Calculated properties

- solid Au(C9H18N2)(hmds) (C9H18N2 has SMILES CC(C)N1[C-]=[N+](C(C)C)CC1), 2 formula units per primitive cell of the C2/c molecular crystal: rev-vdW-DF2 mean Au-C bond length 1.995 Å, mean Au-N bond length 2.044 Å, shortest intermolecular H-H contact 2.23 Å, shortest intermolecular C-H contact 2.95 Å, shortest intermolecular N-H contact 2.84 Å, shortest intermolecular Au-C contact 3.89 Å